Task: estimate the r²SCAN result for a (101) film of NbPd (about 9 Å thick ({111} on the underlying cubic axes), with Mn for the outermost Nb).
Answer: theoretical band gap 0.00 eV